Computed values

Co50Ta50 with an amorphous structure, liquid-quenched, ferromagnetic initialisation, clamped nuclei by LDA + Kubo-Greenwood on PBEsol geometries (remark: the same calculation in PBEsol missed its lab check on glasses; a learned potential made the glass) -> ρ_res of the spin channel aligned with the starting moments alone 280 μΩ·cm, spin-resolved residual resistivity, spin antiparallel to the initial moments 280 μΩ·cm